DFT results

Q: What does RPBE//rev-vdW-DF2 give for AlF<sub>3</sub> on Ru(0001) (remark: the same calculation in rev-vdW-DF2 missed its lab check on binding energies)?
A: The free energy of adsorption with harmonic vibrational contributions at 200 °C and 10 Pa is 0.41 eV, the free energy of adsorption with harmonic vibrational contributions at 300 °C and 10 Pa is 0.66 eV and the free energy of adsorption with harmonic vibrational contributions at 400 °C and 10 Pa is 0.90 eV.